r²SCAN gives the (101) tetragonal ThFe2Ge2 surface (I4/mmm, #139) (11.3 Å slab) a vacuum work function of 4.6 eV. HSE gives a neutral vanadium vacancy (Vac_V) in orthorhombic ScZnVO4 (Imma, #74) (28-atom supercell) an average DOS within approximately ±0.4 eV of the Fermi level of 0.000 states/eV per atom and a total magnetization of the cell of 3 μ_B.